Computed values

Within HSE06, a Ga<sub>Hf</sub>-Al<sub>Zr</sub> pair in HfZrO<sub>4</sub> (hafnium zirconate) (Pc, No. 7) (polar orthorhombic phase, Hf and Zr in alternate (001) planes, charge -1, spin 1/2, about C1 symmetry, nucleus: O with 1 Al at 1.95 Å and 1 Zr at 2.42 Å, with the most spin) (remark: this charge is never the stable one) is found to have a net p spin on the atom (in its PAW sphere) of 0.701 electrons.

Within HSE06 on r²SCAN geometries, an O atom (bonded to 4 In; 3.56 Å from the defect) at an O vacancy (charge +2; the missing O was bonded to 2 In and 1 Ga; nearest metals Ga at 2.0 Å, In at 2.0 Å, In at 2.5 Å, In at 3.4 Å and In at 3.4 Å) in amorphous In-Ga oxide (In:Ga = 2:1) (remark: such values missed their lab check; a learned potential made the glass) is found to have a quadrupole coupling C_Q of ¹⁷O of -2.92 MHz.

the conversion of Ru(acac)2(CO)<sub>2</sub>* to co-adsorbed Ru(CH<sub>3</sub>C(O)CHC(CH<sub>2</sub>)O)(acac)(CO)<sub>2</sub>* and H* on Ru(10-15) covered beforehand with 4.1 CH<sub>3</sub> per nm² (1.69 nm² cell, acac: acetylacetonate) was studied in harmonic transition-state theory on r²SCAN+rVV10//rev-vdW-DF2 (remark: the same calculation in rev-vdW-DF2 missed its lab check on clean surfaces' barriers; may be too fast, as any rise to the separated fragments isn't counted), where its log10 of the forward rate constant in s⁻¹ (200 °C) equals 6.1, its log10 of the forward rate constant in s⁻¹ (300 °C) equals 7.2 and its log10 of the forward rate constant in s⁻¹ (400 °C) equals 7.9.

the gas-phase reaction MoH2Cp2 + SiF(OH)(OSiH3)2 → MoH(OSiF(OSiH3)2)Cp2 + H2 (second reactant: a molecular model of a silanol beside a fluoride; surface modeled: silica) was studied in PBE0-D3(BJ)//ωB97X-D3(BJ) (remark: not checked against measurements), where its reaction enthalpy at 298 K equals -10.8 kJ/mol.